Computed values

According to DFT (PBEsol), ScHf3C2O2 (P3m1) has a formation energy per atom of -1.9 eV/atom.
At the DFT (r2SCAN) level, HfNiGa (P-62m) shows a cell volume per atom of 15 Å³ per atom.
At the rVV10 level, C30H15IN9 (P1) (pressurized to 1 GPa) shows a first-shell I bond distance (max.) of 2.107 Å and a volumetric strain of -6.573 %.
According to DFT (r2SCAN), Ir3Co4 (R3m) has a net spin moment of 1.2 μ_B/atom.
At the DFT (PBEsol) level, HfCo2Sn (Fm-3m) (using the TiCo2Sn cell parameters) shows a mean carrier speed at the Fermi energy of 2.389 10⁵ m/s, a spin polarization ratio near the Fermi energy of -22.03 % and a maximum spin magnetic moment on a single atom of 0.921 μB.
According to mBEEF, TaNb4CrC3 (Cm) (remark: doubtful: it includes the strain energy of another functional's geometry) has a formation energy per atom of -0.4 eV/atom.
According to r2SCAN+rVV10, RuCo3Si8 (Cmmm) (remark: doubtful: it includes the strain energy of another functional's geometry) has a formation energy per atom of -0.4 eV/atom.
When unstrained FePt2Ni (ferronickelplatinum, P4/mmm) is measured, a = 3.871, c = 3.635 Å and the density is 15.39 g/cm³. At the DFT (r2SCAN) level, FePt2Ni (P4/mmm) (under biaxial strain of -0.75% in the (001) plane) shows a unit-cell parameter a of 3.826 Å, a unit-cell parameter c of 3.672 Å, a mass per unit volume of 15.59 g/cm³, a mean NN distance of 2.652 Å, a distance from nickel to the closest atom in its first coordination shell of 2.652 Å and a first-shell Ni bond distance (max.) of 2.705 Å.